First-principles data

## MoSSe in P63mc, +1.6% uniaxial strain along [1-100]
HSE06@PBE results
calculated E_g (direct): 2.127 eV